Computed values

Within transition-state theory on RPBE with r²SCAN+rVV10's prefactor, one Mo adatom on the Al(111) surface biaxially compressed by 1.5% (remark: not checked against measurements; functionals disagree on its spin) is found to have a rate per path of hopping in the easiest direction (25 °C) of 7.2e+09 s⁻¹, a rate per path of hopping in the easiest direction (100 °C) of 2.5e+10 s⁻¹ and a rate per path of hopping in the easiest direction (250 °C) of 1e+11 s⁻¹. Cd on Ga's site next to interstitial F in wurtzite GaN [P63mc] (in its lowest form at each charge) was studied in DD-r²SCAN (remark: the spin is unsure; not checked against measurements), where its relaxation volume (charge 0) equals 19.0 Å³, its slope of the formation energy with tensile biaxial strain in the (001) plane (charge 0) equals -263 meV/%, its slope of the formation energy with tensile strain under uniaxial stress along [100] (charge 0, minimum over orientations) equals -94 meV/% and its slope of the formation energy with tensile strain under uniaxial stress along [100] (charge 0, maximum over orientations) equals -78 meV/%. Within HSE06 on r²SCAN geometries, 3C-SiC:Ti (F-43m, [Ti] = 3.0×10²¹ cm⁻³, 6.25% of C sites) (ordered doping, neutral 3m-symmetry centers, lattice parameters constrained to undoped r2SCAN values, excluding spin-orbit coupling) (remark: not checked against measurements; the valence band edge is ill-defined) is found to have a shift on doping of the lowest level into which the valence band edge splits of -0.531 eV, a spectral weight of the lowest level into which the valence band edge splits of 38 %, a shift on doping of the second-lowest level into which the valence band edge splits of -0.477 eV, a spectral weight of the second-lowest level into which the valence band edge splits of 22 %, a shift on doping of the third-lowest level into which the valence band edge splits of 1.211 eV and a spectral weight of the third-lowest level into which the valence band edge splits of 24 %. Within r2SCAN, indium monoarsenide [#216] ([211] tensile deformation with full transverse and shear relaxation) is found to have a strain energy (at 1% tensile strain) of 0.7 meV/atom, a strain energy (at 2.5% tensile strain) of 4.2 meV/atom, a strain energy (at 5% tensile strain) of 16.8 meV/atom, a strain energy (at 7.5% tensile strain) of 36.9 meV/atom, a strain energy (at 10% tensile strain) of 64.0 meV/atom and a strain energy (at 12.5% tensile strain) of 97.1 meV/atom. The point defect $\mathrm{Ca_{Si}}$ in 4H-carborundum (4H polytype, charge 0, spin 1, on the quasi-cubic site of Si, about Cs symmetry, nucleus: Si with 4 C at 1.85 to 1.88 Å, 1.85 Å from the atom with the most spin, mean of 2 alike) was studied in PBEsol on HSE06 geometries (remark: the isotropic part lacks core polarization), where its isotropic ²⁹Si hyperfine coupling a equals 8.39 MHz and its axial ²⁹Si hyperfine coupling b (A∥ = a + 2b) equals 0.04 MHz. C2 adsorbed on Al/Rh-terminated RhAl(110) precovered with 15.8 Al per nm² (1.01 nm² cell) was studied in RPBE//rev-vdW-DF2 (remark: the same calculation in rev-vdW-DF2 missed its lab check on clean surfaces; the surface itself rearranges), where its formation energy (against CH4(g) and H2(g)) equals 4.74 eV and its change in adsorption energy from the clean surface (positive if weaker) equals 0.38 eV. A Ga atom (with a share of the trapped electrons; neighbours O at 1.84, 1.84 and 1.89 Å; nearest metal In at 2.74 Å; 1.67 Å from the defect) at an O vacancy with one H 3.6 Å away (charge -1; as H on metal; the missing O was bonded to 3 In; the metals nearest to the vacant site are Ga at 1.7 Å, In at 1.7 Å, In at 2.3 Å, In at 3.1 Å and In at 3.1 Å) in amorphous indium gallium zinc oxide with an atomic ratio of In:Ga:Zn = 3:1:1 was studied in HSE06 on r²SCAN geometries (remark: such values missed their lab check; a learned potential made the glass; it may ionize in a larger cell; metals trap two of the electrons, and in HSE06 such forms are almost never as stable as charge +1), where its quadrupole coupling C_Q of ⁷¹Ga equals 10.5 MHz and its field-gradient asymmetry η equals 0.55. Within LDA, an antiparallel bilayer of MgBr2 on ZrSe2 in AbC BaC stacking (sites lettered from the bottom, anions in capitals, strained to a common lattice) (remark: not checked against measurements) is found to have a valence band maximum relative to the vacuum above of -5.611 eV and a conduction band minimum relative to the vacuum above of -5.314 eV.